Computed values

* InGaZnO₄ in a low-density amorphous state at 5.24 g/cm³, O atom (of a hydroxyl; neighbours Ga at 1.88 Å (which has 4 O), In at 2.15 Å (5 O); H at 0.966 Å; 0.97 Å from the defect) at interstitial H (charge +1; as a hydroxyl; nearest metals Ga at 2.4 Å, In at 2.6 Å, Zn at 3.2 Å, Zn at 3.4 Å and Ga at 3.8 Å): r²SCAN with a full core hole (remark: such values missed their lab check; a learned potential made the glass; the structure isn't a minimum in HSE06) shift of the onset of the O K-edge absorption (relative to the same atom without the defect) 1.89 eV, shift of the centroid of the O K-edge absorption (relative to the same atom without the defect) 1.09 eV
* bare Mo(110) surface, ordered monolayer of the phosphonic acid C12H11O3P (R-PO(OH)2 → RPO3H* + ½ H2, R = biphenyl-4-yl), 3.58 molecules per nm², 1 per cell: BEEF-vdW on rev-vdW-DF2 geometries (remark: not checked against measurements) reaction energy per molecule (from the uncoated surface and the gas, negative if favourable) -2.72 eV, work function of the uncoated surface 4.79 eV
* In-Ga-Zn oxide (amorphous, 5:1:6 metal atomic ratio), O atom (bonded to 2 In and 1 Ga; 2.65 Å from the defect) at an O vacancy holding two H (charge 0; as two H on metals; the missing O was bonded to 3 In; nearest metals In at 2.0 Å, In at 2.4 Å, In at 2.5 Å, In at 2.6 Å and In at 3.1 Å): HSE06 on r²SCAN geometries (remark: such values missed their lab check; a learned potential made the glass; includes a lasting rearrangement of the glass) quadrupole coupling C_Q of ¹⁷O 5.16 MHz
* interstitially B-doped Σ5 (310)[001] symmetric tilt GB in CsCl-type NiAl, 3.86 solute atoms per nm²: LAK + Landauer transport (remark: the same calculation in r2SCAN missed its lab check on pure metals' clean boundaries) specific resistance added to the clean boundary's 0.264 fΩ m², specific resistance 0.858 fΩ m², mean electron reflection probability 46.1 %, Landauer conductance per area 0.5376 ×10¹⁵ S/m²
* the Rh vacancy on fcc Rh(100), ideal cut: RPBE (remark: not checked against measurements) formation energy (against the bulk) 0.56 eV
* vacuum-separated HfO₂ (111) slab containing 5 cation planes and constructed from the non-centrosymmetric orthorhombic structure (space group Pca2_1), polar axis c, with 4 × (O replaced by 2 F) on each face per 45 Å² cell: one-shot HSE06 on r²SCAN+rVV10 orbitals and geometries (remark: not checked against measurements; includes the effect of the field from its faces' net charge) excess energy per surface area (mean of both faces, relative to the crystal and free HF and H2O at 0 K) -0.869 J/m², energy relative to the bulk monoclinic (P21/c) phase and free HF and H2O at 0 K -171.7 meV per cation, energy change from the bare film (per O replaced by 2 F, taking up HF and giving off H2O, negative if favorable) -1.560 eV
* amorphous In-Ga-Zn oxide (In:Ga:Zn = 2:1:2), O atom (bonded to 1 Ga and 3 Zn; 2.99 Å from the defect) at an O vacancy holding one H (charge -1; as H on metal; the missing O was bonded to 1 In, 1 Ga and 2 Zn; nearest metals Ga at 1.5 Å, In at 1.9 Å, Zn at 2.2 Å, In at 3.0 Å and In at 3.6 Å): r2SCAN (remark: such values missed their lab check; a learned potential made the glass; metals trap two of the electrons, and in HSE06 such forms are almost never as stable as charge +1) quadrupole coupling C_Q of ¹⁷O -3.89 MHz, field-gradient asymmetry η 0.68
* P21/c Hf₀.₅Zr₀.₅O₂ with 6.25% of the cations replaced by Gd, charge-balanced by O vacancies at 1.56% site concentration, clamped to the polar phase's (001) plane at +3% biaxial strain, in its own lowest orientation, one quasi-random Hf15Zr15Gd2O63 cell: r²SCAN+rVV10 mean Bader charge of Gd 2.20 e, mean Bader charge of Hf 2.72 e, mean Bader charge of Zr 2.68 e, mean Bader charge of O -1.35 e